self-consistent phonons (a learned potential corrected by r²SCAN, on DFT's structure as the potential relaxed it when warm) predicts that hexagonal ordered Ge0.5Si0.5 in P6_3mc, No. 186 (temperature: 300) has a lowest static frequency in the superlattice at 300 K by SCPH in a potential corrected to r2SCAN of 42 cm⁻¹, a static frequency of the softest mode that doubles the cell at 300 K by SCPH in a potential corrected to r2SCAN of 42 cm⁻¹, a static frequency of the lowest optical mode at Γ at 300 K by SCPH in a potential corrected to r2SCAN of 67 cm⁻¹, an anharmonicity σ at 300 K by SCPH in a potential corrected to r2SCAN of 0.15, a volume at 300 K by SCPH in a potential corrected to r2SCAN of 21.43 Å³ per atom and a vibrational free energy at 300 K by SCPH in a potential corrected to r2SCAN of 12.3 meV per atom.